SnSi2Ge3 (P3m1, no. 156), In-on-Sn substitution, 1/4 substitution by PET-OMat-S (machine-learned potential) => ΔE_sub 0.24 eV
LiPt2 (Fd-3m), Cd substituting for Li, 1 in 8 by DFT (PBE) => ΔE_sub 0.50 eV
BaCd2P2 (P-3m1, no. 164), S-on-P substitution, 1/12 substitution by SevenNet-l3i5 (machine-learned potential) => ΔE_sub -0.98 eV
Pb3SSe2 (I4/mmm, no. 139), P-on-Se substitution, 1/10 substitution by PET-OMAD-S (machine-learned potential) => ΔE_sub 1.35 eV
HfNbC2 (R-3m), Ti substituting for Nb, 1 in 7 by r2SCAN meta-GGA => ΔE_sub -0.60 eV
AlNbO4 (Cmmm, no. 65), As-on-O substitution (next to 1 Al and 2 Nb), 1/16 substitution by LAK (remark: doubtful: it includes the strain energy of another functional's geometry) => ΔE_sub 8.62 eV
GeSi5 (P3m1, no. 156), Sb-on-Ge substitution (site 2 of 2), 1/6 substitution by PET-OMAD-S (machine-learned potential) => ΔE_sub 0.85 eV
cristobalite-type GeO2 (P41212, no. 92), F-on-O substitution, 1/16 substitution by SevenNet-0 (machine-learned potential) => ΔE_sub 0.58 eV